Simulation summary

According to DFT-r2SCAN, a (123) slab of Rh₅AgZn₆ (Immm) has a surface energy of 1.74 J/m^2.
According to r2SCAN+rVV10, a (001) slab of Ag₂HgSiTe₃S (Cm) has a surface energy of 0.34 J/m^2.
At the r2SCAN+rVV10 level, a (201) slab of CaLu₂O₄ (Pnma) (remark: may be polar) shows a surface energy of 1.58 J/m^2.
At the DFT-r2SCAN level, a (102) slab of RbCu₄Se₃ (P4/mmm) shows a surface energy of 0.24 J/m^2.
According to DFT-PBEsol, a (12-31) slab of Zr₃AsTe₃ (P6₃/m) has a surface energy of 0.85 J/m^2.
At the r2SCAN+rVV10 level, a (101) slab of SiC₆As₂H₁₈Cl₄ (P2₁/c) shows a surface energy of 0.13 J/m^2.
According to DFT-r2SCAN, the (110) surface of Zr3SiO8 (I-42m) has a surface energy of 1.48 J/m^2.
At the DFT-r2SCAN level, a (001) slab of LaTa₃O₉ (Pnma) shows a surface energy of 1.02 J/m^2.
At the DFT-r2SCAN level, the (102) surface of TbNi2P2 (I4/mmm) (no spin) shows a surface energy of 1.29 J/m^2.
At the DFT-r2SCAN level, the (20-1) surface of Sc16Co24Ir7Ag (C2/m) shows a surface energy of 1.92 J/m^2.
According to DFT-r2SCAN, a (110) slab of La₃Pd₆Ga₂ (Im-3m) has a surface energy of 1.09 J/m^2.
According to DFT-r2SCAN, a (101) slab of Ba₂₄GeSi₇O₄₀ (I-4m2) has a surface energy of 0.99 J/m^2.